vdW-DF2 run on SiH2 adsorbate on a clean TiN(100) substrate, non-dissociative adsorption, θ = 0.86 nm⁻² finished: closest bonding distance of adsorbate Si to surface N = 1.85 Å